Relaxed structures from a DFT study of N2H4 adsorbed on hydroxylated monoclinic HfO2(001), with 7.6 bridging OH per nm²

They can include metastable forms and reference structures, such as a clean host or a free molecule. Learned potentials proposed many of the starting structures, and made any amorphous part.

A slab (H20Hf32N2O72), relaxed in r2SCAN+rVV10 with the first 36 atoms held:
126
Lattice="10.179 0 0 0 10.3684 0 0 0 28" pbc="T T F"
H 3.292 1.962 5
H 8.381 1.962 5.001
H 3.289 7.146 5
H 8.379 7.145 5
O 3.831 1.323 5.473
O 8.92 1.323 5.473
O 3.829 6.508 5.472
O 8.919 6.507 5.472
H 0.565 0.193 5.641
H 5.654 0.192 5.641
H 0.564 5.377 5.64
H 5.653 5.374 5.643
O 4.339 3.885 5.775
O 9.429 3.885 5.775
O 4.34 9.069 5.774
O 9.429 9.069 5.774
O 1.188 0.791 6.1
O 6.277 0.791 6.099
O 1.187 5.975 6.099
O 6.276 5.973 6.1
Hf 2.993 4.966 6.691
Hf 8.083 4.966 6.691
Hf 2.994 10.15 6.691
Hf 8.083 10.15 6.691
Hf 5.069 2.405 6.925
Hf 10.159 2.406 6.925
Hf 5.069 7.59 6.924
Hf 10.158 7.59 6.924
O 1.733 3.438 7.218
O 6.823 3.437 7.218
O 1.733 8.621 7.218
O 6.823 8.621 7.218
O 3.591 1.225 8.029
O 8.681 1.225 8.029
O 3.591 6.409 8.028
O 8.681 6.409 8.028
O 4.032 3.885 8.312
O 9.13 3.888 8.309
O 4.034 9.072 8.312
O 9.121 9.071 8.316
O 0.813 1.642 8.834
O 5.903 1.646 8.843
O 0.818 6.825 8.834
O 5.901 6.836 8.831
Hf 2.457 2.774 9.203
Hf 7.558 2.772 9.201
Hf 2.464 7.956 9.203
Hf 7.55 7.955 9.202
Hf 4.703 5.4 9.647
Hf 4.699 0.218 9.659
Hf 9.782 0.218 9.657
Hf 9.796 5.402 9.659
O 6.404 4.278 9.915
O 1.292 9.437 9.949
O 1.299 4.259 9.962
O 6.384 9.438 9.954
O 3.131 1.336 10.594
O 8.222 1.328 10.599
O 3.128 6.51 10.602
O 8.223 6.516 10.598
O 8.725 3.836 10.865
O 3.623 3.855 10.881
O 3.617 9.023 10.875
O 8.706 9.028 10.892
O 0.376 0.908 11.524
O 0.357 6.089 11.549
O 5.458 6.075 11.514
O 5.431 0.878 11.554
Hf 7.156 4.949 11.803
Hf 2.062 4.962 11.842
Hf 2.057 10.125 11.812
Hf 7.126 10.106 11.84
Hf 4.288 2.423 12.256
Hf 9.386 2.392 12.258
Hf 4.297 7.564 12.262
Hf 9.351 7.585 12.285
O 6 3.452 12.542
O 0.871 3.504 12.639
O 0.846 8.709 12.635
O 5.954 8.665 12.638
O 2.707 1.287 13.16
O 7.828 1.255 13.163
O 7.796 6.442 13.18
O 2.699 6.484 13.192
O 8.284 3.926 13.41
O 3.185 9.123 13.45
O 3.187 3.968 13.47
O 8.245 9.1 13.482
O 4.981 1.823 14.25
O 4.992 6.902 14.19
O 10.104 1.74 14.285
O 10.084 6.955 14.265
Hf 6.799 2.735 14.481
Hf 1.686 2.779 14.544
Hf 1.67 7.938 14.522
Hf 3.766 0.254 14.723
Hf 6.699 7.918 14.653
Hf 8.841 0.181 14.794
Hf 8.872 5.373 14.755
Hf 3.755 5.436 14.886
O 5.637 4.361 15.173
O 5.634 9.754 15.2
O 0.513 4.404 15.337
O 0.498 9.596 15.381
H 6.27 5.005 15.547
H 6.268 0.062 15.557
H 1.123 10.323 15.613
O 2.401 1.275 15.72
O 7.463 1.253 15.702
H 1.131 5.085 15.705
O 2.26 6.449 15.719
O 7.55 6.409 15.736
O 2.961 3.83 16.049
O 8.04 3.798 15.959
O 3.007 9.029 15.979
O 8.025 9.019 16.066
H 3.515 3.131 16.406
H 8.6 3.141 16.38
H 8.63 8.351 16.403
H 4.533 8.22 16.515
N 5.358 7.634 16.689
H 2.547 9.302 16.777
N 4.853 6.301 16.925
H 5.65 5.734 17.203
H 5.853 7.987 17.505
H 4.175 6.303 17.684

A slab (H20Hf32N2O72), relaxed in r2SCAN+rVV10 with the first 36 atoms held:
126
Lattice="10.179 0 0 0 10.3684 0 0 0 28" pbc="T T F"
H 3.292 1.962 5
H 8.381 1.962 5.001
H 3.289 7.146 5
H 8.379 7.145 5
O 3.831 1.323 5.473
O 8.92 1.323 5.473
O 3.829 6.508 5.472
O 8.919 6.507 5.472
H 0.565 0.193 5.641
H 5.654 0.192 5.641
H 0.564 5.377 5.64
H 5.653 5.374 5.643
O 4.339 3.885 5.775
O 9.429 3.885 5.775
O 4.34 9.069 5.774
O 9.429 9.069 5.774
O 1.188 0.791 6.1
O 6.277 0.791 6.099
O 1.187 5.975 6.099
O 6.276 5.973 6.1
Hf 2.993 4.966 6.691
Hf 8.083 4.966 6.691
Hf 2.994 10.15 6.691
Hf 8.083 10.15 6.691
Hf 5.069 2.405 6.925
Hf 10.159 2.406 6.925
Hf 5.069 7.59 6.924
Hf 10.158 7.59 6.924
O 1.733 3.438 7.218
O 6.823 3.437 7.218
O 1.733 8.621 7.218
O 6.823 8.621 7.218
O 3.591 1.225 8.029
O 8.681 1.225 8.029
O 3.591 6.409 8.028
O 8.681 6.409 8.028
O 4.035 3.887 8.309
O 9.123 3.887 8.309
O 4.038 9.072 8.31
O 9.121 9.072 8.316
O 0.811 1.648 8.839
O 5.906 1.642 8.837
O 0.813 6.831 8.836
O 5.904 6.829 8.835
Hf 2.466 2.768 9.2
Hf 7.555 2.771 9.202
Hf 2.465 7.955 9.199
Hf 7.549 7.958 9.206
Hf 4.709 0.213 9.66
Hf 9.789 0.217 9.656
Hf 4.699 5.4 9.651
Hf 9.787 5.401 9.653
O 1.3 4.261 9.936
O 6.385 4.256 9.944
O 1.307 9.454 9.931
O 6.395 9.444 9.959
O 3.135 1.323 10.599
O 8.217 1.325 10.606
O 3.13 6.509 10.592
O 8.216 6.513 10.598
O 3.62 3.834 10.868
O 8.71 3.834 10.866
O 3.63 9.018 10.871
O 8.716 9.026 10.89
O 0.358 0.89 11.538
O 5.455 0.895 11.549
O 0.351 6.074 11.534
O 5.452 6.085 11.528
Hf 2.053 4.949 11.805
Hf 7.147 4.948 11.813
Hf 2.054 10.122 11.81
Hf 7.163 10.136 11.847
Hf 4.278 2.393 12.266
Hf 9.369 2.392 12.272
Hf 4.305 7.585 12.264
Hf 9.373 7.584 12.278
O 0.858 3.502 12.613
O 5.933 3.513 12.626
O 0.897 8.638 12.576
O 5.976 8.679 12.624
O 2.693 1.275 13.17
O 7.799 1.293 13.198
O 2.735 6.457 13.158
O 7.797 6.465 13.174
O 3.165 3.946 13.423
O 8.253 3.951 13.412
O 3.187 9.129 13.428
O 8.289 9.143 13.485
O 4.949 1.778 14.274
O 10.074 1.778 14.262
O 5.012 6.939 14.273
O 10.105 6.916 14.258
Hf 1.671 2.765 14.517
Hf 6.747 2.758 14.527
Hf 1.698 7.903 14.504
Hf 6.779 7.955 14.549
Hf 3.728 0.206 14.784
Hf 3.765 5.384 14.775
Hf 8.84 5.377 14.778
Hf 8.841 0.257 14.892
O 0.517 9.533 15.209
O 0.502 4.403 15.328
O 5.553 9.589 15.307
O 5.577 4.401 15.356
H 1.146 10.17 15.607
H 6.181 10.28 15.648
O 7.29 1.223 15.704
O 2.328 1.257 15.721
H 1.129 5.035 15.741
O 2.409 6.441 15.709
O 7.511 6.473 15.722
H 6.214 5.019 15.773
O 8.041 3.793 15.932
O 2.941 3.811 15.977
O 2.919 9.006 15.99
O 8.007 9.017 16.053
H 3.519 3.162 16.384
H 8.545 8.297 16.396
H 3.495 8.357 16.402
H 8.53 3.253 16.585
H 0.519 1.204 16.946
N 9.741 0.863 17.055
H 8 1.587 17.604
H 9.79 10.354 17.571
N 8.973 1.852 17.754
H 9.191 1.843 18.745

A slab (H20Hf32N2O72), relaxed in r2SCAN+rVV10 with the first 36 atoms held:
126
Lattice="10.179 0 0 0 10.3684 0 0 0 28" pbc="T T F"
H 3.292 1.962 5
H 8.381 1.962 5.001
H 3.289 7.146 5
H 8.379 7.145 5
O 3.831 1.323 5.473
O 8.92 1.323 5.473
O 3.829 6.508 5.472
O 8.919 6.507 5.472
H 0.565 0.193 5.641
H 5.654 0.192 5.641
H 0.564 5.377 5.64
H 5.653 5.374 5.643
O 4.339 3.885 5.775
O 9.429 3.885 5.775
O 4.34 9.069 5.774
O 9.429 9.069 5.774
O 1.188 0.791 6.1
O 6.277 0.791 6.099
O 1.187 5.975 6.099
O 6.276 5.973 6.1
Hf 2.993 4.966 6.691
Hf 8.083 4.966 6.691
Hf 2.994 10.15 6.691
Hf 8.083 10.15 6.691
Hf 5.069 2.405 6.925
Hf 10.159 2.406 6.925
Hf 5.069 7.59 6.924
Hf 10.158 7.59 6.924
O 1.733 3.438 7.218
O 6.823 3.437 7.218
O 1.733 8.621 7.218
O 6.823 8.621 7.218
O 3.591 1.225 8.029
O 8.681 1.225 8.029
O 3.591 6.409 8.028
O 8.681 6.409 8.028
O 4.035 3.887 8.309
O 9.123 3.887 8.309
O 4.038 9.072 8.31
O 9.121 9.072 8.316
O 0.81 1.649 8.841
O 5.905 1.643 8.837
O 0.812 6.833 8.838
O 5.903 6.829 8.835
Hf 2.465 2.769 9.2
Hf 7.554 2.772 9.201
Hf 2.464 7.956 9.199
Hf 7.549 7.959 9.206
Hf 4.707 0.214 9.66
Hf 9.788 0.217 9.657
Hf 4.698 5.4 9.652
Hf 9.787 5.402 9.653
O 1.301 4.265 9.935
O 6.385 4.257 9.944
O 1.306 9.456 9.931
O 6.394 9.446 9.957
O 3.133 1.324 10.6
O 8.216 1.327 10.604
O 3.128 6.51 10.592
O 8.216 6.514 10.598
O 3.62 3.836 10.869
O 8.709 3.834 10.866
O 3.629 9.019 10.871
O 8.715 9.027 10.89
O 0.354 0.888 11.543
O 5.453 0.897 11.548
O 0.348 6.072 11.537
O 5.45 6.086 11.529
Hf 2.052 4.95 11.806
Hf 7.145 4.949 11.814
Hf 2.053 10.125 11.811
Hf 7.161 10.138 11.845
Hf 4.28 2.395 12.269
Hf 9.365 2.394 12.27
Hf 4.3 7.587 12.264
Hf 9.372 7.585 12.278
O 0.862 3.494 12.605
O 5.934 3.515 12.627
O 0.895 8.64 12.575
O 5.974 8.678 12.622
O 2.689 1.278 13.172
O 7.8 1.294 13.19
O 2.731 6.459 13.159
O 7.794 6.467 13.173
O 3.166 3.95 13.425
O 8.254 3.953 13.412
O 3.185 9.133 13.429
O 8.285 9.144 13.482
O 4.946 1.786 14.275
O 10.067 1.785 14.28
O 5.006 6.942 14.274
O 10.096 6.931 14.261
Hf 1.669 2.77 14.511
Hf 6.749 2.761 14.536
Hf 1.693 7.914 14.504
Hf 6.771 7.956 14.546
Hf 3.72 0.215 14.788
Hf 3.763 5.387 14.778
Hf 8.836 5.382 14.776
Hf 8.838 0.251 14.883
O 0.519 9.546 15.207
O 0.513 4.429 15.297
O 5.546 9.593 15.302
O 5.583 4.406 15.361
H 6.174 10.289 15.634
O 7.285 1.225 15.688
O 2.334 1.278 15.727
H 1.137 5.074 15.698
O 2.405 6.447 15.708
O 7.498 6.468 15.719
H 1.115 10.18 15.656
H 6.215 5.031 15.777
O 8.066 3.789 15.949
O 2.935 3.819 15.985
O 2.912 9.014 15.995
O 7.994 9.012 16.05
H 3.532 3.165 16.358
H 8.537 8.296 16.394
H 3.493 8.366 16.401
H 8.683 3.226 16.457
H 0.733 2.079 17.102
N 9.451 0.743 17.166
N 9.953 2.063 17.447
H 8.486 0.708 17.482
H 9.984 0.017 17.642
H 10.007 2.207 18.453

A slab (H20Hf32N2O72), relaxed in r2SCAN+rVV10 with the first 36 atoms held:
126
Lattice="10.179 0 0 0 10.3684 0 0 0 28" pbc="T T F"
H 3.292 1.962 5
H 8.381 1.962 5.001
H 3.289 7.146 5
H 8.379 7.145 5
O 3.831 1.323 5.473
O 8.92 1.323 5.473
O 3.829 6.508 5.472
O 8.919 6.507 5.472
H 0.565 0.193 5.641
H 5.654 0.192 5.641
H 0.564 5.377 5.64
H 5.653 5.374 5.643
O 4.339 3.885 5.775
O 9.429 3.885 5.775
O 4.34 9.069 5.774
O 9.429 9.069 5.774
O 1.188 0.791 6.1
O 6.277 0.791 6.099
O 1.187 5.975 6.099
O 6.276 5.973 6.1
Hf 2.993 4.966 6.691
Hf 8.083 4.966 6.691
Hf 2.994 10.15 6.691
Hf 8.083 10.15 6.691
Hf 5.069 2.405 6.925
Hf 10.159 2.406 6.925
Hf 5.069 7.59 6.924
Hf 10.158 7.59 6.924
O 1.733 3.438 7.218
O 6.823 3.437 7.218
O 1.733 8.621 7.218
O 6.823 8.621 7.218
O 3.591 1.225 8.029
O 8.681 1.225 8.029
O 3.591 6.409 8.028
O 8.681 6.409 8.028
O 4.031 3.886 8.317
O 9.125 3.888 8.313
O 4.034 9.07 8.312
O 9.124 9.071 8.31
O 0.814 1.646 8.834
O 5.907 1.64 8.826
O 0.816 6.827 8.837
O 5.906 6.823 8.83
Hf 2.458 2.776 9.208
Hf 7.552 2.771 9.2
Hf 2.464 7.956 9.204
Hf 7.552 7.954 9.199
Hf 4.697 0.223 9.653
Hf 9.788 0.218 9.652
Hf 4.697 5.403 9.655
Hf 9.798 5.399 9.66
O 6.383 4.253 9.947
O 1.299 9.446 9.942
O 6.382 9.441 9.941
O 1.302 4.259 9.962
O 3.126 1.332 10.599
O 8.223 1.329 10.591
O 3.129 6.512 10.603
O 8.223 6.511 10.598
O 3.622 3.849 10.895
O 8.714 3.839 10.878
O 3.621 9.026 10.881
O 8.706 9.026 10.87
O 0.364 0.904 11.529
O 5.457 0.924 11.514
O 0.364 6.082 11.544
O 5.46 6.098 11.519
Hf 7.139 4.943 11.816
Hf 2.055 10.132 11.816
Hf 7.14 10.138 11.807
Hf 2.07 4.954 11.851
Hf 4.278 2.402 12.281
Hf 9.389 2.403 12.269
Hf 4.288 7.574 12.274
Hf 9.362 7.576 12.262
O 0.88 3.499 12.632
O 5.938 3.52 12.633
O 0.852 8.691 12.609
O 5.936 8.713 12.626
O 2.704 1.276 13.174
O 7.815 1.277 13.155
O 2.719 6.479 13.187
O 7.773 6.459 13.171
O 8.261 3.938 13.435
O 8.255 9.129 13.431
O 3.187 3.953 13.497
O 3.172 9.118 13.45
O 5.02 1.699 14.22
O 10.045 6.961 14.242
O 10.098 1.757 14.277
O 5.01 6.936 14.255
Hf 6.766 2.75 14.518
Hf 1.642 7.933 14.514
Hf 6.764 7.967 14.53
Hf 1.679 2.781 14.558
Hf 3.757 0.2 14.766
Hf 8.832 0.221 14.779
Hf 8.806 5.402 14.787
Hf 3.747 5.442 14.902
O 5.504 4.236 15.337
O 0.44 4.408 15.302
O 0.479 9.602 15.344
O 5.583 9.586 15.342
H 1.073 5.1 15.639
H 1.116 10.305 15.611
O 2.403 1.26 15.723
O 7.482 1.294 15.71
O 2.172 6.399 15.674
O 7.542 6.556 15.742
H 6.207 10.218 15.76
O 7.965 3.868 16.008
O 2.963 8.957 15.969
O 8.02 9.065 16.005
O 2.849 3.838 16.071
H 5.867 4.484 16.209
H 3.439 3.171 16.434
H 8.525 3.222 16.447
H 8.578 8.376 16.375
H 2.544 9.186 16.802
N 4.388 6.207 17.048
H 4.258 7.222 17.017
H 6.389 6.161 17.103
H 3.608 5.822 17.572
N 5.615 5.784 17.667
H 5.688 6.175 18.601

A slab (H20Hf32N2O72), relaxed in r2SCAN+rVV10 with the first 36 atoms held:
126
Lattice="10.179 0 0 0 10.3684 0 0 0 28" pbc="T T F"
H 3.292 1.962 5
H 8.381 1.962 5.001
H 3.289 7.146 5
H 8.379 7.145 5
O 3.831 1.323 5.473
O 8.92 1.323 5.473
O 3.829 6.508 5.472
O 8.919 6.507 5.472
H 0.565 0.193 5.641
H 5.654 0.192 5.641
H 0.564 5.377 5.64
H 5.653 5.374 5.643
O 4.339 3.885 5.775
O 9.429 3.885 5.775
O 4.34 9.069 5.774
O 9.429 9.069 5.774
O 1.188 0.791 6.1
O 6.277 0.791 6.099
O 1.187 5.975 6.099
O 6.276 5.973 6.1
Hf 2.993 4.966 6.691
Hf 8.083 4.966 6.691
Hf 2.994 10.15 6.691
Hf 8.083 10.15 6.691
Hf 5.069 2.405 6.925
Hf 10.159 2.406 6.925
Hf 5.069 7.59 6.924
Hf 10.158 7.59 6.924
O 1.733 3.438 7.218
O 6.823 3.437 7.218
O 1.733 8.621 7.218
O 6.823 8.621 7.218
O 3.591 1.225 8.029
O 8.681 1.225 8.029
O 3.591 6.409 8.028
O 8.681 6.409 8.028
O 4.033 3.887 8.313
O 9.124 3.888 8.313
O 4.035 9.072 8.309
O 9.123 9.071 8.312
O 0.815 1.642 8.835
O 5.904 1.645 8.835
O 0.815 6.826 8.835
O 5.903 6.829 8.836
Hf 2.462 2.772 9.204
Hf 7.552 2.771 9.202
Hf 2.463 7.956 9.2
Hf 7.553 7.955 9.203
Hf 4.699 0.217 9.654
Hf 9.788 0.217 9.655
Hf 4.7 5.4 9.655
Hf 9.789 5.403 9.656
O 1.297 4.259 9.949
O 6.389 4.259 9.946
O 1.294 9.439 9.949
O 6.39 9.447 9.943
O 3.129 1.326 10.598
O 8.218 1.327 10.597
O 3.129 6.51 10.596
O 8.219 6.51 10.599
O 3.622 3.838 10.88
O 8.713 3.838 10.879
O 3.621 9.022 10.866
O 8.713 9.021 10.877
O 0.359 0.904 11.534
O 5.449 0.901 11.536
O 0.362 6.089 11.537
O 5.45 6.083 11.533
Hf 2.056 4.948 11.822
Hf 7.145 4.949 11.819
Hf 2.055 10.133 11.818
Hf 7.147 10.136 11.816
Hf 4.288 2.397 12.277
Hf 9.379 2.401 12.274
Hf 4.283 7.583 12.264
Hf 9.38 7.586 12.279
O 0.866 3.503 12.626
O 5.956 3.502 12.622
O 0.855 8.699 12.638
O 5.954 8.684 12.61
O 2.708 1.283 13.173
O 7.804 1.284 13.172
O 2.712 6.469 13.169
O 7.797 6.468 13.175
O 3.176 3.951 13.446
O 8.264 3.953 13.443
O 3.173 9.135 13.415
O 8.26 9.137 13.436
O 4.996 1.767 14.276
O 10.091 1.756 14.276
O 4.992 6.945 14.261
O 10.073 6.953 14.284
Hf 1.678 2.759 14.55
Hf 6.767 2.756 14.54
Hf 6.758 7.953 14.524
Hf 1.689 7.947 14.552
Hf 3.743 0.198 14.789
Hf 8.843 0.21 14.792
Hf 3.744 5.4 14.791
Hf 8.825 5.404 14.797
O 0.471 4.399 15.326
O 5.574 4.402 15.326
O 5.603 9.619 15.293
O 0.49 9.581 15.356
O 2.399 1.288 15.721
O 7.486 1.281 15.716
H 6.203 5.039 15.731
H 1.1 5.051 15.713
O 2.322 6.417 15.696
O 7.44 6.466 15.722
H 6.222 10.256 15.712
H 1.116 10.194 15.796
O 2.979 8.981 15.949
O 2.929 3.845 16.009
O 8.006 3.845 16.001
O 8.014 9.015 15.992
H 3.478 3.175 16.424
H 8.583 8.371 16.422
H 8.558 3.203 16.453
H 3.583 8.41 16.496
H 5.646 7.236 17.133
H 3.343 6.052 17.509
N 4.75 7.475 17.556
N 4.122 6.305 18.109
H 4.774 5.533 18.183
H 4.967 8.094 18.331
